{"formula": "α-cristobalite SiO2(101) surface with 4.9 single silanol groups/nm²", "case": "reaction O-SiH2I* + H2O2 → O-SiHI(OH)* + H2O (oxidant's insertion; following O-H* + SiH2I2 → O-SiH2I* + HI; the grafted Si is bonded to one O of the surface), lateral cell size 1.63 nm²", "xc": "r2SCAN+rVV10", "remark": "not checked against measurements", "adsorption energy E_ads of the reactant (negative = exothermic) [eV]": -0.72}